DFT results

Mg₁ on bare wurtzite ZnO(10-10)
functional: transition-state theory on HSE06//r2SCAN+rVV10 with r2SCAN+rVV10's prefactor
remark: the same calculation in r2SCAN+rVV10 missed its lab check on barriers; the adatom is metastable, as it's lower once it enters or rearranges the surface
k_hop,2 per path, second-easiest direction (T = 25 °C): 3.3e-06 s⁻¹
k_hop,2 per path, second-easiest direction (T = 100 °C): 0.024 s⁻¹
k_hop,2 per path, second-easiest direction (T = 250 °C): 610 s⁻¹
k_hop,2 per path, second-easiest direction (T = 400 °C): 170000 s⁻¹

P adatom on W(100)
functional: transition-state theory on r2SCAN+rVV10
remark: this method missed its lab check on barriers; the slab's magnetism may be an artefact
k_hop,2 per path, second-easiest direction (T = 25 °C): 2.8e-20 s⁻¹
k_hop,2 per path, second-easiest direction (T = 100 °C): 9.2e-14 s⁻¹
k_hop,2 per path, second-easiest direction (T = 250 °C): 2.5e-06 s⁻¹
k_hop,2 per path, second-easiest direction (T = 400 °C): 0.034 s⁻¹

a single Os adatom on bare NiSi(010), in the setting Pnma, whose b is the shortest axis
functional: transition-state theory on RPBE with r2SCAN+rVV10's prefactor
remark: the same calculation in r2SCAN+rVV10 missed its lab check on barriers; probably depends on the cell's size; the thin slab distorts; the surface is metastable, as it has a lower form
k_hop,2 per path, second-easiest direction (T = 25 °C): 4.9e-27 s⁻¹
k_hop,2 per path, second-easiest direction (T = 100 °C): 3.4e-19 s⁻¹
k_hop,2 per path, second-easiest direction (T = 250 °C): 2.9e-10 s⁻¹
k_hop,2 per path, second-easiest direction (T = 400 °C): 2.6e-05 s⁻¹

Y_1 on clean AlN(10-10)
functional: transition-state theory on HSE06//r2SCAN+rVV10 with r2SCAN+rVV10's prefactor
remark: the same calculation in r2SCAN+rVV10 missed its lab check on barriers
k_hop,2 per path, second-easiest direction (T = 25 °C): 3.5e-31 s⁻¹
k_hop,2 per path, second-easiest direction (T = 100 °C): 1.9e-22 s⁻¹
k_hop,2 per path, second-easiest direction (T = 250 °C): 1.8e-12 s⁻¹
k_hop,2 per path, second-easiest direction (T = 400 °C): 6.1e-07 s⁻¹